Formula	Case	Method	Remark	E_a from the adsorbed reactant [eV]
dissociation step *CCHCHCC → *CHCC + *CHC on the (110) facet of NiAl terminated by both Al and Ni	-	r²SCAN+rVV10//rev-vdW-DF2	the same calculation in rev-vdW-DF2 missed its lab check	1.40
reaction Rh(Me-amd)(CO)* → Rh(Me-amd)* + CO* on Rh(111)	Me-amd: N,N'-dimethylacetamidinate	r²SCAN+rVV10//rev-vdW-DF2	the same calculation in rev-vdW-DF2 missed its lab check; an earlier saddle may be higher; the slab's lower magnetic state isn't used; the top lies below the separated reactants or products	0.41
the reaction COOH* → COH* + O* on Mo(321)	-	rev-vdW-DF2	this method missed its lab check	0.56
NiSi(010) surface step CH3NH(ad) → CH3N(ad) + H(ad) (Ni/Si-terminated, cell edges b < a < c)	-	rev-vdW-DF2	this method missed its lab check	1.04